First-principles data

| Formula | Space group | Case | Functional | Remark | Result |
|---|---|---|---|---|---|
| Ga2FeMnF10 | C2/m, #12 | - | r2SCAN | - | maximum atom-resolved spin moment 4.134 μB |
| Nd2MnO4 | Fmmm | - | r2SCAN | - | maximum atom-resolved spin moment 3.135 μB |
| GdCo4P12 | Im-3 | - | PBE+U | - | maximum atom-resolved spin moment 6.990 μB |
| MnZnO2 | Pmc21 | - | PBE | - | maximum atom-resolved spin moment 4.375 μB |
| La4AgFeO8 | Cmmm | - | r2SCAN | - | maximum atom-resolved spin moment 3.990 μB |
| Mn2Cu3SbO6 | C2/m, #12 | - | PBE+U | - | maximum atom-resolved spin moment 4.610 μB |
| Co3Fe9La2P7 | P-6, #174 | - | PBE | - | maximum atom-resolved spin moment 0.290 μB |
| Nb2NiCo2O8 | C2/c, #15 | - | r2SCAN | - | maximum atom-resolved spin moment 2.660 μB |
| MnLi2F6 | P-3m1, #164 | -2% biaxial strain in the (0001) plane | PBEsol | - | maximum atom-resolved spin moment 2.712 μB; strain energy 3.950 meV/atom; mean in-plane normal stress in the tension-positive convention -2.470 GPa |
| NiOCl | - | ultrathin sheet | PBEsol | doubtful | maximum atom-resolved spin moment 0.233 μB |
| VSe2 | - | ultrathin sheet, on the lattice of NbSe2 | LDA | - | maximum atom-resolved spin moment 0.252 μB |
| Li2VCrO4 | C2/m | - | r2SCAN | - | maximum atom-resolved spin moment 2.763 μB |